Calculated properties

Within HSE06 on r2SCAN+rVV10 geometries, an unsupported 6-cation-layer Hf0.5Zr0.5O2 (001) slab cleaved from the tetragonal P42/nmc phase (orientation referred to a 3.6 × 3.6 × 5.2 Å cell, alternate Hf and Zr planes, in-plane dimensions relaxed with areas kept as cut, clean slab) (remark: not checked against measurements; the film left that phase as it relaxed, and what it became depends on the search) is found to have an excess energy per surface area (mean of both faces, relative to the crystal) of 0.631 J/m² and an energy relative to the bulk monoclinic (P21/c) phase of 292.7 meV per cation.

a slab model of the orthorhombic Pca21 ZrO2 (101) surface (free-standing, 8 cation layers) (polar axis: c, surface substitution: O by NH, 3 per face, cell area: 37 Å²) was studied in r2SCAN on r2SCAN+rVV10 geometries (remark: not checked against measurements; includes the effect of the field from its faces' net charge; it may have no barrier to the lower form; only metastable), where its excess energy per surface area (mean of both faces, relative to the crystal and free NH3 and H2O at 0 K) equals 3.172 J/m² and its energy relative to the bulk monoclinic (P21/c) phase and free NH3 and H2O at 0 K equals 967.6 meV per cation.

a freestanding HfO2 membrane with (111) faces and 5 cation layers, derived from the cubic Fm-3m polymorph (substitutional NH on O sites, 2 per side per 44 Å² cell) was studied in PBEsol on r2SCAN+rVV10 geometries (remark: not checked against measurements; the film left that phase as it relaxed, and what it became depends on the search), where its excess energy per surface area (mean of both faces, relative to the crystal and free NH3 and H2O at 0 K) equals 1.598 J/m² and its energy relative to the bulk monoclinic (P21/c) phase and free NH3 and H2O at 0 K equals 642.2 meV per cation.

an unsupported w-ZnO(0001) film (P6_3mc, 6 cation layers) (2×2 in-plane supercell, A = 36 Å², 3 NH2⁻ added to the positive termination and an equal number of H⁺ to the negative one) was studied in r2SCAN on r2SCAN+rVV10 geometries (remark: not checked against measurements; the relaxation didn't fully converge; unsure, as the film's gap is nearly or fully closed in r2SCAN+rVV10; includes the effect of the field from its faces' net charge), where its excess energy per surface area (mean of both faces, relative to the crystal and free NH3 at 0 K) equals 1.068 J/m² and its energy relative to the bulk wurtzite (P63mc) phase and free NH3 at 0 K equals 200.8 meV per cation.

an unsupported w-GaN(0001) film (P6_3mc, 6 cation layers) (2×2 in-plane supercell, A = 35 Å², 1 NH2⁻ added to the positive termination and an equal number of H⁺ to the negative one) was studied in LDA on r2SCAN+rVV10 geometries (remark: not checked against measurements; unsure, as the film's gap is nearly or fully closed in r2SCAN+rVV10; without spin, though a triplet is lower in r2SCAN+rVV10; includes the effect of the field from its faces' net charge; it may have no barrier to the lower form; only metastable), where its excess energy per surface area (mean of both faces, relative to the crystal and free NH3 at 0 K) equals 2.106 J/m², its energy relative to the bulk wurtzite (P63mc) phase and free NH3 at 0 K equals 384.8 meV per cation and its energy change from the bare film (per pair of charges put on the faces, taking up NH3, negative if favorable) equals -4.898 eV.